First-principles data

When PdGeS$_3$ (C2/m) is calculated with r2SCAN and r2SCAN+rVV10, the maximum polar LO phonon wavenumber is 428 cm⁻¹.
When CaSn(SO$_4$)$_3$ (R3c) is calculated with r2SCAN, the maximum polar LO phonon wavenumber is 1325 cm⁻¹.
When sulvanite copper niobium selenide (P$\bar{4}$3m) is calculated with r2SCAN, the maximum polar LO phonon wavenumber is 320 cm⁻¹.
We ran r2SCAN+U and HSE06 on Cr4V2O9 (P-3c1) and found that its maximum polar LO phonon wavenumber is 740 cm⁻¹.